{"compound": "Mo (bcc) sigma-5 (210)[001] symmetric tilt boundary containing Pt", "system": "0.89 nm² per solute atom", "method": "r²SCAN", "remark": "not checked against measurements; the fracture surfaces are metastable", "free-surface segregation energy, ΔE_seg^FS, relative to substitutional solute in bulk Mo, for the lowest-energy site on either fracture surface (negative = segregation favored) [eV]": -1.89}